Simulation summary

Al1 Ga2 In2 N6 Sc1 (Cm) by RPBE (remark: doubtful: it includes the strain energy of another functional's geometry) => formation energy from the elements -0.38 eV/atom
TaTe4 (P4/mcc), (100) surface, 13.3 Å film by r2SCAN => average nearest-neighbour interatomic distance 2.885 angstrom, slab thickness d between the centres of the outermost atoms 10.70 angstrom, minimum distance between any two atoms 2.852 angstrom
Nb1 O5 Ta1 (Pmc21), neutral oxygen-site vacancy (V_O) (next to 1 Nb and 1 Ta), 28-atom cell, chemical potentials of the pure elements by PBEsol => E_f 5.58 eV
diamond-cubic Ge (Fd-3m), (001) surface, 4.3 Å film, hydrogen-capped by r2SCAN => slab thickness between the outermost non-H nuclei 2.745 angstrom, d_min (non-H atoms only) 2.431 angstrom
Ge1 Pt1 Zr1 (F-43m), silver incorporated on the platinum sublattice (Ag_Pt), 1/8 substitution by HSE06 => calculated largest spacing between adjacent energy levels near the Fermi level 1.309 eV, calculated electronic gap between occupied and empty levels 0.000 eV
ordered PtGe0.25Si0.75 (Pm), neutral hydrogen interstitial (H_i), 32-atom cell, chemical potentials of the pure elements by PBEsol => E_f 1.29 eV
Bi2 Te3 (R-3m) by PBE+D3(BJ) => length of lattice vector a 4.378 angstrom, lattice constant c 30.20 angstrom, ρ 7.956 g/cm3, average nearest-neighbour interatomic distance 3.100 angstrom, avg. interlayer spacing 10.07 angstrom; vs experimental value: a = 4.35 Å, density = 7.862 g/cm³ (tellurobismuthite, Bi2Te2S type, 298 K, X-ray diffraction)
Ga1 Se1, arsenic incorporated on the selenium sublattice (As_Se) in a sheet, 1/18 substitution by r2SCAN => total magnetic moment per cell 1 μ_B, max. atomic spin moment ms 0.190 μ_B
(100)-oriented Fe1 Ge2 Pd1 Sr1 surface (I-4m2), film thickness 6.4 Å by PBEsol => work function Φ 3.78 eV
AlCl3, Ge substituting for Al in a sheet, 12.5% Ge by BLYP => total magnetic moment per cell 1 μ_B, max. atomic spin moment ms 0.206 μ_B
(001)-oriented ordered Ge0.5Si0.5O2 surface (P-421m), film thickness 11.1 Å by PBE => ionization potential (IP) 6.40 eV
Pt1 S4 Sn1 (C2/m), 2D sheet, thickness 1 layer by vdW-DF => cleavage energy Ecl 0.28 J/m²
C3 Hf1 Ta2 (P-3m1), neutral hafnium-site vacancy (V_Hf), 24-atom cell, chemical potentials of the pure elements by PBE => E_f 5.96 eV
tetragonal FeTe (P4/nmm), 2D sheet, 2-layer stack by rev-vdW-DF2 => total magnetic moment per atom 0.99 μB/atom
(010)-oriented Ag1 Bi1 O2 surface (C2/m), film thickness 5.3 Å by LDA => electron affinity χ 3.81 eV
NaBi3 (Pm-3m) by revTPSS => density of electronic states g(E) within roughly 0.4 eV on either side of the Fermi level 0.535 states/eV per atom